Computed values

Q: What does r²SCAN give for Ir3Zn (#194)?
A: The formation energy is 0.07 eV/atom.

Q: What does HSE give for RbLaTa2O7 (rubidium lanthanum tantalate) (#123)?
A: The formation energy is -3.04 eV/atom.

Task: estimate the vdW-DF-cx result for Ho4Cd (#139).
Answer: formation energy -0.12 eV/atom

Q: What does r²SCAN+U give for Li2NiW2O8 (P-1)?
A: The formation energy is -2.18 eV/atom.

Q: What does r²SCAN give for Mg2Nb2O7 (C2/m)?
A: The formation energy is -2.93 eV/atom.

Q: What does r²SCAN give for Li6Si2O7 (lithium pyrosilicate) (#113)?
A: The formation energy is -2.61 eV/atom.

Task: estimate the r²SCAN result for BaMg4Si3 (#123).
Answer: formation energy -0.34 eV/atom

Task: estimate the rev-vdW-DF2 result for AsTe2 (#5).
Answer: formation energy 0.04 eV/atom

Q: What does r²SCAN give for Mn3Zn11 (#65)?
A: The formation energy is -0.09 eV/atom.

Task: estimate the r²SCAN result for Fe3GaSi2 (#164).
Answer: formation energy -0.11 eV/atom

Q: What does r²SCAN+rVV10 give for BaAg2GeS4 (#121)?
A: The formation energy is -0.94 eV/atom.

Q: What does HSE give for NaTi2(AsO4)3 (#167)?
A: The formation energy is -2.01 eV/atom.